compound & space group & method & computed band gap [eV] & expt. \\
\hline
hexagonal sodium borohydride & P6$_3$mc & DFT-HSE06 & 7.80 & - \\
hexagonal chromium diboride & P6$_3$/mmc & DFT-PBE & 0.00 & CrB2 (P6/mmm): band gap = 0 eV (a metal, no gap) \\